trigonal MgTlO6Cl (P312) was studied in revTPSS, where its density of electronic states g(E) within roughly 0.2 eV on either side of the Fermi level equals 0.515 states/eV per atom.